Calculated properties

| formula | case | functional | shortest Al–Ru bond length [Å] | length of the longest aluminum–ruthenium bond [Å] | bond distance R(Al–Al) [Å] | substrate–adsorbate bond distance d(Al–O) [Å] |
|---|---|---|---|---|---|---|
| clean RuAl(110) | surface Al atom (bonded to 6 Ru and Al, and to O of the adsorbate; 0.1 Å above the adsorbate-free surface's top heavy atom) beside intact adsorbed Ti(OMe)4, adsorbate coverage of 1.00 per nm² | r2SCAN+rVV10 | 2.58 | 2.67 | 2.95 | 1.87 |